Computed values

Formula, Symmetry, Functional, Mean atomic volume [Å³/atom]
PtZrSr2O6, #87, N12, 13